First-principles data

An O atom (neighbours Zn at 1.96 Å (which has 3 O), Zn at 1.97 Å (4 O), In at 2.11 Å (5 O), In at 2.16 Å (5 O); 2.71 Å from the defect) at an O vacancy (charge 0; the missing O was bonded to 2 In and 2 Zn; nearest metals Zn at 1.7 Å, In at 1.8 Å, In at 2.0 Å, Zn at 2.4 Å and Zn at 3.1 Å) in amorphous In-Ga-Zn oxide (In:Ga:Zn = 5:1:6) (1 eV broadening, energy scale calibrated to ZnO's measured peak) was studied in r²SCAN with a full core hole (remark: such values missed their lab check; a learned potential made the glass), where its O K-edge absorption onset at a cross section of 0.25 Mb equals 532.24 eV, its spectral centroid Ec of the oxygen K-edge absorption in the range 528 to 548 eV equals 538.32 eV, its O K-edge XANES peak energy (peak 1 of 4) equals 533.8 eV, its energy of the 2nd of 4 peaks in the O K-edge XANES equals 536.5 eV, its oxygen K-edge NEXAFS peak position (3rd peak out of 4) equals 541.3 eV and its E_peak (O K-edge XAS, peak 4 of 4) equals 546.4 eV.